Calculated properties

Y4C7 (space group P21/c), interstitial S
functional: r²SCAN
binding energy of a single interstitial S atom: -0.60 eV
change in cell volume induced by one extra sulfur atom: 23.5 Å³
total magnetic moment of the cell with one extra S atom relative to the pristine cell: 0.00 μ_B

perovskite BiSrO₃, S interstitial (Sᵢ)
functional: r²SCAN
binding energy of a single interstitial S atom: -0.16 eV
change in cell volume induced by one extra sulfur atom: 60.7 Å³
total magnetic moment of the cell with one extra S atom relative to the pristine cell: 0.00 μ_B

Ru₂CaB₂ (space group I4/mmm), S interstitial (Sᵢ)
functional: r²SCAN
binding energy of a single interstitial S atom: 0.42 eV
change in cell volume induced by one extra sulfur atom: 14.3 Å³
total magnetic moment of the cell with one extra S atom relative to the pristine cell: 0.00 μ_B

Ga₄₁Mo₈ (space group R-3), S interstitial (Sᵢ)
functional: r²SCAN
remark: with the framework broken
binding energy of a single interstitial S atom: 0.74 eV

CoFe₆Mn (space group R-3m), S interstitial (Sᵢ)
functional: r²SCAN
binding energy of a single interstitial S atom: -1.70 eV
change in cell volume induced by one extra sulfur atom: 15.2 Å³
total magnetic moment of the cell with one extra S atom relative to the pristine cell: -0.94 μ_B

Cu₃Ni (space group Pm-3m), S interstitial (Sᵢ)
functional: r²SCAN
binding energy of a single interstitial S atom: -1.57 eV
change in cell volume induced by one extra sulfur atom: 21.9 Å³
total magnetic moment of the cell with one extra S atom relative to the pristine cell: 0.00 μ_B

Ir3Si2 (space group P-3m1), interstitial S
functional: r²SCAN
remark: with one Si atom pushed out of its site, sensitive to the k-mesh, with the framework broken
binding energy of a single interstitial S atom: -3.28 eV

MgLaGeSi (space group I4₁/amd), S interstitial (Sᵢ)
functional: r²SCAN
binding energy of a single interstitial S atom: 2.19 eV
change in cell volume induced by one extra sulfur atom: 17.8 Å³
total magnetic moment of the cell with one extra S atom relative to the pristine cell: 0.00 μ_B